1. CH2CN adsorbed on the Al/Cu-terminated (001) surface of η2-CuAl, indexed with b < c < a: rev-vdW-DF2 nearest surface Al distance from adsorbate C 2.16 Å, nearest surface Al distance from adsorbate N 1.96 Å, length of the C–H bond in the adsorbed state 1.10 Å, adsorbate C–C bond length 1.39 Å, length of the C–N bond in the adsorbed state 1.18 Å
2. an extra K atom in amorphous Ni55W45, relaxed from the largest voids, mean over sites: r²SCAN (remark: this method missed its lab check; a learned potential made the glass; other atoms move most in some hops; single hops understate the barrier to diffusion) lowest single-hop migration barrier 2.05 eV
3. surface obtained from bare rutile SnO2(110) by removing 2.3 O per nm² and incorporating 2 Br for every O lost, reaction O(surface) + 2 HBr(g) → 2 Br(surface) + H2O(g), 1.29 nm² surface cell: rev-vdW-DF2//r²SCAN+rVV10 (remark: not checked against measurements; sensitive to the slab's thickness) average reaction energy from zero to this coverage -2.16 eV, avg. reaction energy, initial coverage 1.6 nm⁻², final coverage as stated -2.00 eV
4. cobalt monosilicide [P2_13, no. 198], V_Co–P complex, P coordinated by 6 Co and 4 Si, one Si displaced from its lattice site onto the Co sublattice: PBEsol on rescaled r²SCAN geometries (remark: not checked against measurements) interstitial P–vacancy binding energy without zero-point correction (positive = attractive) 3.55 eV, Eb(P–vacancy) for interstitial P (positive = bound, incl. r²SCAN ZPE) 3.56 eV